Calculated properties

Task: estimate the harmonic transition-state theory on RPBE//rev-vdW-DF2 result for the elementary step RhCl2* → RhCl* + Cl* on RhAl(110) (Al/Rh termination, CH precoverage 7.9 nm⁻²) (1.01 nm² cell) (remark: the surface itself rearranges; the barrier may be too high, as the path starts above the reactants' lowest state; the saddle has no imaginary mode on a rigid slab; the layer rearranges into a higher form than its reference, and a lower one may exist; the search may have missed a lower arrangement of the layer; the barrier may be too low, as DFT didn't follow the whole path).
Answer: log10 of the forward rate constant in s⁻¹ at 200 °C -1.8, log10 of the forward rate constant in s⁻¹ at 300 °C 0.7, log10 of the forward rate constant in s⁻¹ at 400 °C 2.5 and log10 of the backward rate constant in site⁻¹ s⁻¹ at 300 °C and unit coverages 1.5

Q: What does PBEsol on r2SCAN geometries give for Ge dissolved in Ni3Si (trinickel silicide) (Pm-3m) (rich limits set by the pure elements or spontaneous vacancies, ignoring other compounds) (remark: the same calculation in r2SCAN missed its lab check; this route is in doubt)?
A: The equilibrium activation energy Q for diffusion via Ni vacancies in the Ni-rich limit, measured from its lowest-energy site is 4.37 eV and the equilibrium activation energy Q for diffusion via Ni vacancies in the Si-rich limit, measured from its lowest-energy site is 1.78 eV.

Q: What does rev-vdW-DF2 give for Ni(tmeda)Cl2 adsorbed on Ni/Si-terminated NiSi(111) precovered with 3.9 I per nm² (1.54 nm² cell, tmeda: tetramethylethylenediamine)?
A: The smallest bond length between Cl of the adsorbate and Si of the surface is 2.16 Å, the longest Ni-N bond length in the adsorbate is 2.12 Å, the C–N bond length in the adsorbate is 1.48 Å, the internal C-C bond length of the adsorbate is 1.51 Å and the longest Ni-Cl bond length in the adsorbate is 2.34 Å.

Task: estimate the HSE06 on r2SCAN+rVV10 geometries result for polar o-ZrO2 with 6.25% of the cations replaced by Er and 1.56% of the O sites left vacant as compensation ((001) film at 0% biaxial strain, one quasi-random Zr30Er2O63 cell, uniform polarization reversal with the polar and spacer layers swapping roles) (remark: 4f levels left out).
Answer: theoretical Eg (at the transition state) 5.2 eV

Q: What does DD-RSH-CAM give for Li on the Zr site (LiZr) in zircon-type ZrSiO4?
A: The shortest Li–O bond length, q = -1 is 1.97 Å, the Li displacement from the ideal lattice site, charge state -1 is 0.42 Å, the shortest Li–O bond length, q = -3 is 2.19 Å and the Li displacement from the ideal lattice site, charge state -3 is 0.03 Å.

Q: What does RPBE give for Ag diffusion along the Σ17 (410)[001] symmetric tilt grain boundary in fcc Cu (remark: the same calculation in r2SCAN missed its lab check; may depend on the cell's width)?
A: The Em of the Ag interstitial/interstitialcy along [001] is 0.92 eV and the Em of the Ag interstitial/interstitialcy along [1-40] is 1.70 eV.

Q: What does DFT (PBEsol) give for interstitial O at the (114)[1-10] symmetric tilt grain boundary in C11b MoSi2 (one solute atom per 0.81 nm²) (remark: not checked against measurements; the fracture surfaces are metastable)?
A: The Rice-Wang embrittlement energy per solute atom, signed negative for embrittlers and positive for cohesion enhancers, solute not redistributed after cleavage is -1.68 eV.

Task: estimate the RPBE//rev-vdW-DF2 result for the reaction SiH2I2* → SiHI2* + H* on Si-terminated TaSi2(10-12) precovered with 15.7 F per nm² (1.53 nm² cell) (remark: the layer has a lower arrangement that the search missed; the surface itself rearranges; the layer rearranges into a lower form than its reference; the search may have missed a lower arrangement of the layer; may include a further rebuilding of the surface).
Answer: apparent activation energy relative to the gas-phase reactant 1.84 eV

Q: What does r2SCAN + harmonic transition-state theory give for a C dangling bond (backed by three Si) near the interface of SiO2 on the polar faces of 4H-SiC (0.8 Å into the 4H-SiC from interface 2, the C face, (000-1), of 4H-SiC against SiO2, total charge +1, reaction: among the atoms of C-H + H on an anion, a step that breaks O-H and forms C-H) (remark: one path at one site in one model; a more direct path may be much lower; only H's modes are counted; no tunnelling; the same calculation in HSE06 missed its lab check)?
A: The reverse H/D kinetic isotope effect at 125 °C is 3.0 and the reverse H/D kinetic isotope effect at 400 °C is 2.0.

Q: What does optB86b-vdW give for a parallel bilayer of H-WTe2 on GaS midway between AbbA BcB and AbbA CaC stacking (sites lettered from the bottom, anions in capitals, strained to a common lattice) (remark: not checked against measurements)?
A: The change in electrostatic potential from the bottom vacuum to the top vacuum is 11.8 mV.

Task: estimate the PBE0-D3(BJ)/SMD//B3LYP-D4 result for the aqueous Ge(OH)3-OGe(OH)3 + H3PO4 reaction (Ge–O cleavage, GeO2 cluster model) (6 further explicit waters, etchant at 1 mol/L, an alternative to the lowest path found, associative path) (remark: this method missed its lab check; rough, as a constrained structure stands in for a saddle).
Answer: largest free energy barrier at 25 °C measured from the reactants or any preceding minimum 42.9 kJ mol⁻¹

Task: estimate the HSE06 hybrid DFT result for Ir on the Ga site (IrGa) in GaP (gallium phosphide) (net spin 1 μB at charge +1 and 0 μB at charge 0) (remark: the spin is unsure; other motions may carry the capture; such barriers missed their lab check, and real ones can be far lower).
Answer: Marcus barrier height for electron trapping at the defect with charge +1 1.89 eV

Task: estimate the ωB97X-D3(BJ) result for the product complex for the gas-phase ligand-exchange reaction WH(CH3)5 + SiH4 → WH2(CH3)4 + SiH3CH3 (singlet).
Answer: Si–C distance (bond formed in the reaction) 1.88 Å and Si–C Mayer BO (bond made in the reaction) 1.09

Task: estimate the HSE06-D3(BJ)//r2SCAN+rVV10 with a CCSD(T) cluster correction result for the reaction H(g) + F* → HF(g) (abstraction by a radical) at a surface Si atom on fluorine-terminated Si(111) surface (1.15 nm² cell) (remark: r2SCAN+rVV10 missed its lab check on barriers).
Answer: activation energy with respect to the adsorbed reactant 1.26 eV, saddle-point energy relative to the separated reactants 1.25 eV, activation energy of the reverse reaction starting from the adsorbed products 1.76 eV and overall reaction barrier, maximum energy rise from any state to a subsequent state, including product desorption 1.26 eV

Q: What does r2SCAN meta-GGA give for an O atom (bonded to 2 In and 1 Zn; 2.75 Å from the defect) at interstitial H (charge -1; as H on metal; nearest metals Zn at 1.6 Å, In at 1.9 Å, Zn at 2.7 Å, Zn at 3.0 Å and Zn at 3.1 Å) in amorphous indium-zinc oxide (1:3 In:Zn) (remark: such values missed their lab check; a learned potential made the glass; usually not the lowest form at this charge)?
A: The oxygen-17 quadrupolar coupling C_Q is 4.80 MHz and the asymmetry parameter of the nuclear quadrupole interaction is 0.06.

Task: estimate the r2SCAN on r2SCAN+rVV10 geometries result for one CO2 molecule in amorphous GeS2 (at one cell's lowest site, centred 3.4 Å from the nearest atom of the undisturbed glass, closest contact O to S 3.19 Å) (remark: not checked against measurements; a learned potential made the glass).
Answer: solution energy (relative to the free gas, negative if bound) -0.17 eV

Task: estimate the HSE06 ΔSCF on r2SCAN+rVV10 geometries result for a Cl atom (bonded to Al of the surface) of reacted SiMe3Cl (split into C3H9Si (on O) and Cl (on Al)) on bare α-Al2O3(1-102) (coverage 0.82 per nm²) (remark: not checked against measurements; other products may be lower).
Answer: Cl 2p3/2 core-electron binding energy (CEBE) shift referenced to Cl attached to Si in an isolated Si(CH3)3Cl molecule -2.33 eV

Task: estimate the r2SCAN+rVV10 result for a loss peak (mostly the O-H stretch of OH bonded to three La) in the infrared difference spectrum (after less before, reacting groups only, field normal to the surface, 20 cm-1 line width) of the step O-H* + SiMe3(NMe2) → O-SiMe3* + HNMe2 on hydroxylated (0001) surface of hexagonal La2O3 with 10.0 OH groups per square nanometer (1.2 nm² cell) (remark: not checked against measurements; one of several forms of this termination; the product may have lower forms).
Answer: lost infrared intensity, normalised to one cell and quoted for a single line of matching height 7.6 km/mol

Q: What does optB88-vdW//rev-vdW-DF2 give for the reaction CH3CH2OH* → CH3CHOH* + H* on Mo(110) precovered with 2.3 (EtCp) per nm² (1.75 nm² cell) (remark: the same calculation in rev-vdW-DF2 missed its lab check on clean surfaces' barriers; it binds differently on the clean surface; the clean surface's cell may differ in width)?
A: The ΔΔE_TS (covered − clean, each vs. gas phase) is 0.63 eV.

Task: estimate the PBEsol on HSE06 geometries result for F on O's site next to F on O's site in HfSiO4 (I41/amd) (charge +1, spin 1/2, about C2 symmetry, nucleus: Hf with 8 O at 2.11 to 2.27 Å, 3.66 Å from the atom with the most spin, mean of 2 alike) (remark: this charge is never the stable one).
Answer: ∫(ρ↑ − ρ↓) dV over the atom's Voronoi cell 0.007 electrons

Q: What does RPBE//r2SCAN+rVV10 give for the reaction O-H* + InMe3 → O-InMe2* + CH4 (first ligand exchange) on Si0.5Ge0.5(100):OH,H with OH bonded to each dimer Si and H to each dimer Ge, on alternate sides of the row (1.22 nm² cell) (remark: not checked against measurements; one random arrangement of the alloy)?
A: The reactant adsorption energy (negative if bound) is 0.03 eV, the E_rxn (separated products vs. separated reactants) is -0.95 eV, the energy change from separated reactants to products still adsorbed on the surface is -0.83 eV and the ΔE_des of the gaseous product is -0.13 eV.

Task: estimate the ωB97M-V/SMD//B3LYP-D4 result for cleavage of the Si–C bond in Si(OH)3-CH3, a molecular model of low-k organosilicate glass, by the F⁻ ion in water (2 further explicit waters, etchant at 1 mol/L, associative path) (remark: this method missed its lab check; the change with temperature is unreliable).
Answer: largest free energy barrier at 80 °C measured from the reactants or any preceding minimum 154.4 kJ mol⁻¹ and log10(k_Eyring/s⁻¹) per bond at 80 °C with 1 mol/L etchant -10.0

Task: estimate the r2SCAN+rVV10 result for substitutional Ta at the W site in a freestanding 2H-WS2 monolayer under a tensile biaxial strain of 2% (remark: not checked against measurements).
Answer: formation energy for q = 0, chemical potentials from bcc Ta and bcc W -0.91 eV

Q: What does harmonic transition-state theory on rev-vdW-DF2 give for Ti(C6H6)2(a) → Ti(C6H6)(a) + C6H6(a), TiN(100), N/Ti termination (remark: this method missed its lab check on barriers; the path may rise further; only an estimate, as no saddle converged)?
A: The log10 of the forward rate constant in s⁻¹ at 200 °C is -7.4, the log10 of the forward rate constant in s⁻¹ at 300 °C is -3.7, the log10 of the forward rate constant in s⁻¹ at 400 °C is -1.1, the log10 of the backward rate constant in site⁻¹ s⁻¹ at 300 °C and unit coverages is -2.6 and the log₁₀ of the surface reaction probability per collision from the gas phase at 300 °C is -12.8.